First-principles data

rhombohedral CaAg4Sb2 [R-3m] / DFT (PBEsol) / formation energy per atom -0.3 eV/atom
tetragonal Fe4Sn3 [I4/mmm] / DFT (PBEsol) / formation energy per atom 0.1 eV/atom
W2S3Se [Imm2] / SCAN (remark: doubtful: it includes the strain energy of another functional's geometry) / formation energy per atom -0.6 eV/atom
Sn2SiGe3 [P3m1] / TPSS / formation energy per atom 0.1 eV/atom
cubic Hf8CN [Fm-3m] / hybrid DFT (HSE06) / formation energy per atom -0.5 eV/atom
orthorhombic TiAgGa [Amm2] / hybrid DFT (HSE06) / formation energy per atom -0.2 eV/atom
rhombohedral lithium gallium ditelluride [R-3m] / PET-MAD-S 1.6 (machine-learned potential) / formation energy per atom -0.5 eV/atom
tetragonal TaNi [P4/mmm] / rMS-RPBEl / formation energy per atom -0.2 eV/atom
tetragonal Ti2MoGa [P4/mmm] / rev-vdW-DF2 / formation energy per atom -0.4 eV/atom
LaFe2In2B [P4/mmm] / DFT-LDA (remark: doubtful: it includes the strain energy of another functional's geometry) / formation energy per atom -0.2 eV/atom
monoclinic Li6YLuAs4 [C2/m] / rSCAN (remark: doubtful: it includes the strain energy of another functional's geometry) / formation energy per atom -1.1 eV/atom
trigonal NbV2Au9 [P-3m1] / hybrid DFT (HSE06) / formation energy per atom 0.0 eV/atom
Ni3S [Cmcm] / DFT (PBEsol) / formation energy per atom -0.2 eV/atom
tetragonal RhCu2Al [P4/mmm] / BLYP / formation energy per atom -0.4 eV/atom
tetragonal Sn2GeSiAs4 [I-42m] / r²SCAN+SOC (remark: doubtful: it includes the strain energy of another functional's geometry) / formation energy per atom 0.2 eV/atom
LaAgN [P4/nmm] / DFT (PBEsol) / formation energy per atom -0.8 eV/atom
hexagonal K2AgAuTe2 [P-6m2] / N12 / formation energy per atom -0.6 eV/atom
trigonal TeAsBr [P3m1] / RPA@r²SCAN / formation energy per atom -0.3 eV/atom
orthorhombic HfTa2C3 [Immm] / DFT (r2SCAN) / formation energy per atom -0.9 eV/atom
monoclinic CuAg2Al3S6 [C2] / TM / formation energy per atom -0.7 eV/atom
CrAu8 [I4/mmm] / DFT (PBEsol) / formation energy per atom 0.0 eV/atom
trigonal LaScCu2O4 [P-3m1] / mBEEF / formation energy per atom -2.5 eV/atom
ZrRuCoP2 [I-4m2] / hybrid DFT (HSE06) (remark: doubtful: it includes the strain energy of another functional's geometry) / formation energy per atom -0.9 eV/atom
NaMgLaAg [F-43m] / PET-MAD-S 1.6 (machine-learned potential) / formation energy per atom 0.0 eV/atom